Formula & System & Functional & Remark & Result \\
\hline
BPSG with an atomic ratio B:P:Si = 3:2:14 (modeled as Si28B6P4O75) & one CH4 molecule, at the diffusion bottleneck of one supercell, ring containing 7 Si, 1 B, 3 P and 11 O, centred 2.22 Å from the nearest atom of the undistorted network, closest approach H···O 2.15 Å & r2SCAN on r2SCAN+rVV10 geometries & not checked against measurements; the glass is a bond-switching model & permeation barrier (highest point on the lowest-barrier path through the glass, relative to the free gas) 1.18 eV; diffusion energy barrier ΔE_diff (top of the easiest pathway through the glass, with the lowest-energy site as zero) 1.23 eV \\
sp²-bonded a-BN & one Ar atom, at the bottleneck of one cell, in a ring of 8 B and 8 N atoms, centered 2.03 Å from the nearest atom of the unperturbed glass, shortest contact Ar–B 2.45 Å & r2SCAN+rVV10 & not checked against measurements; the glass is a bond-switching model & permeation barrier (highest point on the lowest-barrier path through the glass, relative to the free gas) 2.00 eV; diffusion energy barrier ΔE_diff (top of the easiest pathway through the glass, with the lowest-energy site as zero) 1.94 eV; ZPVE contribution to the permeation energy barrier 0.03 eV \\
a-SiO2 with OH:Si = 1:6 (Si36O75H6 cell) & one H2 molecule, in the ring of 11 Si and 11 O forming one cell's limiting constriction, whose centre lies 2.32 Å from the nearest atom of the undistorted network, shortest contact 2.25 Å for H···O & PBE0-D3(BJ) on r2SCAN+rVV10 geometries & not checked against measurements; the glass is a bond-switching model & permeation barrier (highest point on the lowest-barrier path through the glass, relative to the free gas) 0.19 eV; diffusion energy barrier ΔE_diff (top of the easiest pathway through the glass, with the lowest-energy site as zero) 0.34 eV \\
amorphous phase of ZrO2 & one Ne atom, at the bottleneck of one simulation cell, centered 1.49 Å from the nearest atom of the unperturbed glass, shortest guest–host contact Ne···O 2.19 Å & rev-vdW-DF2 on r2SCAN+rVV10 geometries & not checked against measurements; a learned potential made the glass; bonds of the glass change & permeation barrier (highest point on the lowest-barrier path through the glass, relative to the free gas) 3.30 eV; diffusion energy barrier ΔE_diff (top of the easiest pathway through the glass, with the lowest-energy site as zero) 2.90 eV \\
porous methylated silica glass (SiCOH) containing two CH3 groups per three Si (modeled by Si27C18O45H54) & one CO molecule, at the bottleneck of one simulation cell, centered 2.93 Å from the nearest atom of the unperturbed glass, shortest guest–host contact C···H 2.85 Å & rev-vdW-DF2 on r2SCAN+rVV10 geometries & not checked against measurements; the glass is a bond-switching model; what the saddle joins is unconfirmed; a lower path may be missing; the top is approximate, as no saddle converged & permeation barrier (highest point on the lowest-barrier path through the glass, relative to the free gas) -0.12 eV; diffusion energy barrier ΔE_diff (top of the easiest pathway through the glass, with the lowest-energy site as zero) 0.10 eV \\
amorphous HfSiO4 & one Ne atom & r2SCAN on r2SCAN+rVV10 geometries & not checked against measurements; a learned potential made the glass; in some cells the top is approximate, as no saddle converged & gas permeation barrier, taken as the maximum insertion energy along the easiest path through the glass with respect to the free gas (median of 5 supercells) 0.90 eV; median diffusion barrier over 5 cells (highest point on the lowest-barrier path through the glass, relative to the lowest-energy site) 0.93 eV \\
H-free amorphous silicon oxycarbide with 9 at.% C (Si42C10O64 model) & one NO molecule, one cell, at the bottleneck, ring composition Si7O7, d(center–nearest atom, pristine glass) = 2.29 Å, contact d_min(O···O) = 2.50 Å & rev-vdW-DF2 on r2SCAN+rVV10 geometries & not checked against measurements; the glass is a bond-switching model; the search can miss sites where the gas takes an electron or reacts; the barrier is only a lower bound for its path & permeation barrier (highest point on the lowest-barrier path through the glass, relative to the free gas) 0.55 eV; diffusion energy barrier ΔE_diff (top of the easiest pathway through the glass, with the lowest-energy site as zero) 0.91 eV \\
amorphous phase of SiO2 & one triplet O2 molecule, one cell, at the bottleneck, ring composition Si9O9, d(center–nearest atom, pristine glass) = 2.66 Å, contact d_min(O···O) = 2.73 Å & r2SCAN on r2SCAN+rVV10 geometries & not checked against measurements; a learned potential made the glass; the search can miss sites where the gas takes an electron or reacts & permeation barrier (highest point on the lowest-barrier path through the glass, relative to the free gas) 0.11 eV; diffusion energy barrier ΔE_diff (top of the easiest pathway through the glass, with the lowest-energy site as zero) 0.18 eV \\
SiBCN (amorphous, 8 at% H, model formula Si28B24N54C8H10) & one CO molecule, one cell's bottleneck, ring composition 7 Si, 2 B, 9 N, center 1.65 Å from the nearest unperturbed host atom, shortest guest–host distance 1.93 Å (C–H) & r2SCAN on r2SCAN+rVV10 geometries & not checked against measurements; the glass is a bond-switching model; for the intact gas, which may also react with the glass & permeation barrier (highest point on the lowest-barrier path through the glass, relative to the free gas) 0.82 eV; diffusion energy barrier ΔE_diff (top of the easiest pathway through the glass, with the lowest-energy site as zero) 0.98 eV \\
hydrogenated a-SiC containing 42 atom % H (Si40C44H60 supercell) & one Kr atom, at the bottleneck of one simulation cell, centered 1.42 Å from the nearest atom of the unperturbed glass, shortest guest–host contact Kr···H 2.28 Å & rev-vdW-DF2 on r2SCAN+rVV10 geometries & not checked against measurements; the glass is a bond-switching model & permeation barrier (highest point on the lowest-barrier path through the glass, relative to the free gas) 3.15 eV; diffusion energy barrier ΔE_diff (top of the easiest pathway through the glass, with the lowest-energy site as zero) 2.40 eV \\
amorphous phase of Si4O5N2 & one CO2 molecule, bottleneck geometry for a single cell: centre to nearest atom of the empty glass 1.88 Å, ring composition 8 Si, 3 N and 5 O, shortest guest–glass separation C···O 2.39 Å & PBE0-D3(BJ) on r2SCAN+rVV10 geometries & not checked against measurements; a learned potential made the glass; for the intact gas, which may also react with the glass & permeation barrier (highest point on the lowest-barrier path through the glass, relative to the free gas) 1.11 eV; diffusion energy barrier ΔE_diff (top of the easiest pathway through the glass, with the lowest-energy site as zero) 1.34 eV \\
amorphous phase of Si2N2O & one H2 molecule, bottleneck geometry for a single cell: centre to nearest atom of the empty glass 1.5 Å, ring composition 5 Si, 3 N and 2 O, shortest guest–glass separation H···O 1.89 Å & r2SCAN on r2SCAN+rVV10 geometries & not checked against measurements; a learned potential made the glass & permeation barrier (highest point on the lowest-barrier path through the glass, relative to the free gas) 2.04 eV; diffusion energy barrier ΔE_diff (top of the easiest pathway through the glass, with the lowest-energy site as zero) 1.99 eV \\
FSG (SiOF) with 7 at.% F (modeled as Si36F8O68) & one Ar atom, at the bottleneck of one simulation cell, centered 2.44 Å from the nearest atom of the unperturbed glass, shortest guest–host contact Ar···F 2.76 Å & r2SCAN+rVV10 & not checked against measurements; the glass is a bond-switching model & permeation barrier (highest point on the lowest-barrier path through the glass, relative to the free gas) 0.28 eV; diffusion energy barrier ΔE_diff (top of the easiest pathway through the glass, with the lowest-energy site as zero) 0.52 eV; ZPVE contribution to the permeation energy barrier 0.02 eV \\
CH2-bridged OSG (SiCOH) with CH2 at 25% of the bridging sites (modeled as Si32C16O48H32) & one H2O molecule, bottleneck geometry for a single cell: centre to nearest atom of the empty glass 2.16 Å, ring composition 9 Si, 1 C and 8 O, shortest guest–glass separation H···O 1.68 Å & r2SCAN+rVV10 & not checked against measurements; the glass is a bond-switching model & permeation barrier (highest point on the lowest-barrier path through the glass, relative to the free gas) 0.30 eV; diffusion energy barrier ΔE_diff (top of the easiest pathway through the glass, with the lowest-energy site as zero) 0.85 eV; ZPVE contribution to the permeation energy barrier 0.13 eV \\
OSG (SiCOH) with one methyl group per three Si atoms (modeled as Si30C10O55H30) & one CO molecule & rev-vdW-DF2 on r2SCAN+rVV10 geometries & not checked against measurements; the glass is a bond-switching model; in some cells the gas only turns or shifts at the saddle, or the top is approximate, as no saddle converged, or a lower path may be missing & gas permeation barrier, taken as the maximum insertion energy along the easiest path through the glass with respect to the free gas (median of 5 supercells) 0.48 eV \\
amorphous phase of Al2O3 & one Ar atom, at the bottleneck of one cell, in a ring of 6 Al and 6 O atoms, centered 1.42 Å from the nearest atom of the unperturbed glass, shortest contact Ar–Al 2.45 Å & PBE0-D3(BJ) on r2SCAN+rVV10 geometries & not checked against measurements; a learned potential made the glass; bonds of the glass change & permeation barrier (highest point on the lowest-barrier path through the glass, relative to the free gas) 4.43 eV \\
glassy phosphosilicate network of composition Si32P4O74 with 0.125 P atoms per Si & one HF molecule, bottleneck geometry for a single cell: centre to nearest atom of the empty glass 2.18 Å, ring composition 6 Si, 2 P and 8 O, shortest guest–glass separation H···O 1.66 Å & rev-vdW-DF2 on r2SCAN+rVV10 geometries & not checked against measurements; the glass is a bond-switching model & permeation barrier (highest point on the lowest-barrier path through the glass, relative to the free gas) 0.17 eV; diffusion energy barrier ΔE_diff (top of the easiest pathway through the glass, with the lowest-energy site as zero) 0.73 eV \\
amorphous Ta2O5 & one H2O molecule, at one cell's bottleneck, in a ring of 6 Ta and 6 O atoms, centred 0.98 Å from the nearest atom of the undisturbed glass, closest contact H to O 1.75 Å & rev-vdW-DF2 on r2SCAN+rVV10 geometries & not checked against measurements; a learned potential made the glass; bonds of the glass change; for the intact gas, which may also react with the glass; a lower path may be missing; the top is approximate, as no saddle converged & permeation barrier (highest point on the lowest-barrier path through the glass, relative to the free gas) 0.67 eV; diffusion energy barrier ΔE_diff (top of the easiest pathway through the glass, with the lowest-energy site as zero) 1.42 eV \\